Zn2BeN2 (P63/mmc) by HSE06 -> E_form -0.2 eV/atom
FeIr4Mn2Zr (I4/mmm, no. 139) by r2SCAN -> E_form -0.5 eV/atom
LiNa5O6 (P-6m2, no. 187) by r2SCAN -> E_form -1.2 eV/atom
BiI2La2 (P-3m1, no. 164) by r2SCAN+rVV10 -> E_form -1.5 eV/atom